DFT results

Crystal; Space group; Case; Method; Remark; Result
Mo; Im-3m; substitutional Cu solute on the Mo site at a coherent (112) twin boundary; DFT (r2SCAN); -; "Bader charge of Cu (on the site nearest the fault plane) -0.38 e; distance from Cu to its nearest atom (on the site nearest the fault plane) 2.725 Å; Bader charge of Cu (far from the fault) -0.36 e; distance from Cu to its nearest atom (far from the fault) 2.74 Å; relaxation volume (far from the fault) -3.0 Å³"
Cu2O; Pn-3m; Cl on O's site, charge +1; DFT (r2SCAN); -; "Bader charge of Cu (mean over 4 atoms 2.1 Å from the defect's centre) 0.50 e; Bader charge of Cu (mean over 12 atoms 3.5 Å from the defect's centre) 0.56 e; Bader charge of O (one atom 3.6 Å from the defect's centre) -1.10 e"
Mo₂C; Pbcn; Cu interstitial; DFT (r2SCAN); -; "Bader charge of Cu -0.37 e; magnetic moment of Cu 0.0 μB; relaxation volume 12.1 Å³; shortest Cu-C distance 2.30 Å; shortest Cu-Mo distance 2.34 Å"
clean (111) surface of copper; -; "surface Cu atom (bonded to 9 Cu, and to Cl of the adsorbate; level with the adsorbate-free surface's top heavy atom; one of 4 alike) beside reacted SiMeCl3 (split into CH3Cl2Si (on Cu) and Cl (on Cu)), 1.14 nm⁻² coverage"; r²SCAN on r²SCAN+rVV10 geometries; other products may be lower; "Bader charge of Cu (ground state) 0.14 e; Bader charge of Cu (with the core hole, counting its charge) 0.63 e"
extra Cu atom in organosilicate glass (SiCOH) with one methyl group to each Si; -; in charge state +1, mean value across supercells; DFT (r2SCAN); the glass is a bond-switching model; "Bader charge of Cu (at the start of migration) 0.72 e; net spin moment (at the start of migration) 0 μB; distance from Cu to its nearest atom (at the start of migration) 1.91 Å; strain energy of the glass (at the start of migration) 0.54 eV"
Cu atom inserted into amorphous W₅₀Si₂₀N₃₀; -; initially placed in the largest voids and relaxed, averaged over sites; DFT (r2SCAN); a learned potential made the glass; "Bader charge of Cu (at rest) -0.02 e; Bader volume of Cu (at rest) 11.2 Å³; magnetic moment of Cu (at rest) 0.0 μB; distance from Cu to its nearest atom (at rest) 2.15 Å"
Al3Sc; Pm-3m; Cu on Al's site; DFT (r2SCAN); -; "Bader charge of Cu -0.93 e; magnetic moment of Cu 0.0 μB; relaxation volume -3.6 Å³; shortest Cu-Al distance 2.82 Å; shortest Cu-Sc distance 2.92 Å"
ZnO; P63mc; interstitial Cu at the inversion domain boundary of the type IDB* on (10-10), charge +1; DFT (r2SCAN); -; "Bader charge of Cu (on the lowest site in the fault) 0.59 e; distance from Cu to its nearest atom (on the lowest site in the fault) 1.84 Å; Bader charge of Cu (far from the fault) 0.58 e; distance from Cu to its nearest atom (far from the fault) 1.798 Å"
Cu atom inserted into amorphous Hf₂Si₂O₅N₂; -; defect charge 0, energetically preferred site of each cell, arithmetic mean over cells; DFT (r2SCAN); "a learned potential made the glass; charge or spin leaves the guest in some cells"; "Bader charge of Cu 0.45 e; net spin moment 1 μB"
TaN; P-6m2; Cu diffusion via vacancies, on the N sublattice, in a pair with one N vacancy; DFT (r2SCAN); -; "Bader charge of Cu (in the lowest state) -1.04 e; magnetic moment of Cu (in the lowest state) 0.0 μB; relaxation volume (in the lowest state) 10.4 Å³; shortest Cu-Ta distance (in the lowest state) 2.28 Å; shortest Cu-N distance (in the lowest state) 2.83 Å"
Cu atom inserted into amorphous Ge₂As₃Se₅; -; in charge state +1, mean value across supercells; DFT (r2SCAN); "a learned potential made the glass; the guest binds to a flaw of the glass in some cells"; "Bader charge of Cu (at the start of migration) 0.40 e; net spin moment (at the start of migration) 0 μB; distance from Cu to its nearest atom (at the start of migration) 2.35 Å; strain energy of the glass (at the start of migration) 0.26 eV"
Cu atom occupying an W site in amorphous Ta₄₀W₃₅Si₂₅; -; sample mean, one value per site; DFT (r2SCAN); a learned potential made the glass; "Bader charge of Cu -0.47 e; Bader volume of Cu 13.4 Å³; magnetic moment of Cu 0.0 μB; distance from Cu to its nearest atom 2.37 Å"
interstitial Cu atom in densified a-SiO₂; -; in charge state 0, mean value across supercells; DFT (r2SCAN); the glass is a bond-switching model; "Bader charge of Cu (at the transition state of migration) 0.27 e; net spin moment (at the transition state of migration) 1 μB; distance from Cu to its nearest atom (at the transition state of migration) 2.09 Å; strain energy of the glass (at the transition state of migration) 0.47 eV"
RuTi; Pm-3m; Cu diffusion via vacancies, on the Ru sublattice, in a pair with one Ru vacancy; DFT (r2SCAN); -; "Bader charge of Cu (at the transition state) -0.91 e; magnetic moment of Cu (at the transition state) 0.0 μB; relaxation volume (at the transition state) 1.1 Å³; shortest Cu-Ti distance (at the transition state) 2.60 Å; shortest Cu-Ru distance (at the transition state) 2.94 Å"
an extra Cu atom in hydrogenated amorphous carbon (a-C:H) with 36% H; -; charge -1, mean over cells' lowest sites; DFT (r2SCAN); the glass is a bond-switching model; "Bader charge of Cu 0.41 e; net spin moment 0 μB"